First-principles data

r²SCAN gives LiRhP in P4/nmm a calculated band gap of 0.0 eV.
r²SCAN predicts that Ti₃Co in No. 63 has a calculated band gap of 0.0 eV. When Ti3Co (phase not stated) is measured, the band gap is 0 eV (a metal, no gap).
HSE06 gives Cu3Se2Cl in Cc a calculated band gap of 0.0 eV.
HSE06 predicts that Sr₂SnSeS₃ in No. 40 has a calculated band gap of 3.2 eV.
HSE06 predicts that NiAlIrO₆ in No. 163 has a calculated band gap of 0.0 eV.
r²SCAN predicts that Ag₃Co(CN)₆ (silver hexacyanocobaltate) in No. 162 has a calculated band gap of 3.5 eV.
r²SCAN predicts that MgNbNi₂Sn₂ in No. 160 has a calculated band gap of 0.0 eV.
r2SCAN+U gives Cs2Co3FeF12 in R-3m a calculated band gap of 0.0 eV.
HSE06 predicts that Cs2KInH6 in Fm-3m has a calculated band gap of 3.0 eV.
HSE06 predicts that C₂₆H₁₈Cl₂N₂Pd in No. 2 has a calculated band gap of 2.5 eV.
HSE06 predicts that Cs₆Bi₄O₉ in No. 2 has a calculated band gap of 3.5 eV.
HSE06 gives MgPuN₂ in No. 12 a calculated band gap of 1.9 eV.
r²SCAN predicts that Pt₅Te₄ in No. 14 has a calculated band gap of 0.0 eV.
HSE06 predicts that W₂(PO₄)₃ in No. 14 has a calculated band gap of 1.4 eV.
HSE06 gives BaBi₂O₆ in No. 162 a calculated band gap of 2.8 eV. When BaBi2O6 (P-31m) is measured, the optical gap is 2.6 eV (diffuse reflectance).
HSE06 gives Tl3Cu2MnBr9 in P-3m1 a calculated band gap of 0.0 eV.